Computed values

Crystal & Symmetry & Case & Method & Remark & Result \\
\hline
GdMnNi$_{2}$Cu$_{2}$ & Imm2 & - & DFT (r2SCAN) & - & G 52 GPa; elastic modulus 137 GPa \\
Hf(SeO$_{3}$)$_{2}$ & P-3 & - & r²SCAN+rVV10 & - & G 24 GPa; elastic modulus 55 GPa \\
(SF$_{3}$)(BF$_{4}$) & P2$_{1}$3 & - & optB86b-vdW & - & calculated density 2.34 g/cc; decomposition energy (negative if stable) 16 meV per atom \\
TaNbCo6 & Fm-3m & - & DFT (r2SCAN) & - & calculated density 10.97 g/cc; decomposition energy (negative if stable) 45 meV per atom; cohesive energy 5.38 eV atom⁻¹; total DOS at the Fermi energy 0.68 per eV per atom \\
KFe$_{2}$SbO$_{6}$ & R-3 & temperature: 300 & Boltzmann equation in PET-OMat, on a structure that the potential relaxed and DFT didn't & - & MLIP-predicted mean relative line width of the phonon modes at 300 K from the Peierls-Boltzmann equation 2.29 %; off-diagonal fraction κ$_{OD}$/κ$_{L}$ at 300 K (phonon Boltzmann transport, MLFF) 6.98 %; fractional four-phonon scattering rate Γ$_{4}$/Γ$_{tot}$ of heat-carrying phonons at 300 K from the Boltzmann transport equation (BTE) using an ML interatomic potential 8.2 %; phonon mean free path at 50% cumulative lattice thermal conductivity at 300 K (BTE, machine-learning potential) 12.4 nm \\
Nd$_{4}$Ti$_{3}$O$_{12}$ & R-3 & temperature: 300 & Boltzmann equation in the hybrid HSE06 & - & κ$_{l}$,avg (HSE06, T = 300 K) 1.95 W m-1 K-1; lowest directional lattice thermal conductivity at 300 K from the Boltzmann transport equation with HSE06 1.79 W m-1 K-1; lattice thermal conductivity anisotropy ratio κ$_{max}$/κ$_{min}$ at 300 K (BTE, HSE06) 1.13; average frequency-normalised phonon broadening at 300 K at the HSE06 level 4.7 %; off-diagonal share of the lattice thermal conductivity at 300 K in an HSE06 BTE calculation 37.73 % \\
VIrB & Pnma & - & DFT (PBEsol) & - & net spin moment 0.00 μ_B/atom \\
KBa$_{3}$Hf$_{2}$Nb$_{2}$O$_{12}$ & P4/mmm & - & r²SCAN+rVV10 & - & spin polarization of the current (negative for minority spin) 50 %; rms electron velocity at the Fermi level 4.81 10⁵ m/s; ω$_{p}$,min over all directions 0.23 eV; product of bulk resistivity and electron mean free path 59.0 10⁻¹⁶ Ω m²; resistivity times electron mean free path along the axis where the product is smallest 39.9 10⁻¹⁶ Ω m²; a-axis plasma frequency 2.53 eV \\
KNa$_{2}$CoV$_{2}$O$_{8}$ & P-3 & - & the Bethe-Salpeter equation (on r²SCAN's bands) & - & BSE-calculated electron–hole binding energy of the lowest-lying spin-singlet exciton 1.749 eV; E(first bright exciton) − E(S$_{1}$) 1090 meV; energy of the first non-dark singlet exciton relative to the lowest singlet 1090 meV; total oscillator strength f$_{tot}$ of the first bright exciton 0.48 per nm³; polarization-maximized oscillator strength of the lowest bright excitonic transition 0.7 per nm³; singlet–triplet exchange splitting of the lowest exciton 634.9 meV \\
IrV2O6 & P42/mnm & double counting: following, bands: r2scan, kelvin: 600 & r²SCAN+DMFT at 600 K & - & sensitivity of the electrical resistivity to a factor-of-ten decrease in the assumed scattering rate 32 %; paramagnetic-state electron thermal conductivity at 600 K from dynamical mean-field theory 2.5 W m-1 K-1 \\
Y$_{3}$RuO$_{6}$ & R-3 & - & Boltzmann equation in r²SCAN & without scattering by spins & ratio of maximum to minimum directional lattice thermal conductivity at 300 K from the Boltzmann transport equation with the r2SCAN functional 1.34; worst-direction phonon thermal conductivity k$_{ph}$ at 300 K (Boltzmann transport, r2SCAN) 6.23 W m-1 K-1; mean phonon thermal conductivity at 300 K calculated with the r2SCAN functional 7.6 W m-1 K-1 \\
GeSi$_{3}$O$_{8}$ & P3$_{2}$21 & - & DFT (r2SCAN) & - & heat of formation -2.70 eV atom⁻¹ \\
Ra$_{6}$IrPt & R3 & - & DFT (r2SCAN) & - & heat of formation -0.33 eV atom⁻¹ \\
Si$_{13}$F$_{42}$ & Pm & - & r²SCAN with independent particles and HSE06's gap, where absorption reaches 1 per μm & - & photon energy at α = 1 × 10⁴ cm⁻¹ 3.14 eV \\
SrAuAl$_{3}$ & I4mm & - & DFT (r2SCAN) & - & B$_{0}$ 73 GPa \\
Zn$_{2}$Ge$_{3}$O$_{8}$ & P4$_{3}$32 & temperature: 300 & Boltzmann equation in PET-MAD, on a structure that the potential relaxed and DFT didn't & - & off-diagonal fraction κ$_{OD}$/κ$_{L}$ at 300 K (phonon Boltzmann transport, MLFF) 4.00 %; fractional four-phonon scattering rate Γ$_{4}$/Γ$_{tot}$ of heat-carrying phonons at 300 K from the Boltzmann transport equation (BTE) using an ML interatomic potential 3.0 %; phonon mean free path at 50% cumulative lattice thermal conductivity at 300 K (BTE, machine-learning potential) 144.1 nm; a-axis lattice thermal conductivity at 300 K (BTE, machine-learned potential) 11.16 W m-1 K-1; κ$_{ph}$,b (300 K, MLIP + BTE) 11.16 W m-1 K-1; lattice contribution to the c-axis thermal conductivity at 300 K from Boltzmann transport theory with a machine learning potential (MLP) 11.16 W m-1 K-1 \\
BiCuTeSe & R3m & temperature: 300, bands: hse06, doping: 20 & r²SCAN's bands fitted to HSE06's (with spin-orbit coupling) & - & band gap E$_{g}$ used in the calculation (HSE06 including spin–orbit interaction, overlap counted as negative) 0.04 eV \\
Sm$_{2}$IrO$_{6}$ & I4$_{1}$/a & - & DFT (r2SCAN) & - & average volume per atom 13.8 A^3/atom \\
Na$_{4}$InGa$_{3}$Bi$_{2}$Sb$_{14}$ & Pm & - & r²SCAN+rVV10 & - & average volume per atom 31.0 A^3/atom \\
zinc-blende RuC & - & - & DFT (r2SCAN) & - & average volume per atom 11.6 A^3/atom \\
GaAl4P5 & R3m & temperature: 300, grain: 20 & r²SCAN+rVV10 & - & phonon thermal conductivity along the c axis at 300 K from r2SCAN Boltzmann transport calculations 30.54 W m-1 K-1 \\
Sn$_{4}$O$_{3}$S & R3 & - & r²SCAN+rVV10 & - & average volume per atom 20.4 A^3/atom \\
Nb4BAs3 & P63/mmc & (10-17) surface & DFT (PBEsol) & - & vacuum work function 4.32 eV \\
Fe7Ga5Al19 & R3 & - & DD-r²SCANH with spin-orbit coupling & - & calculated E$_{g}$ 0.44 eV \\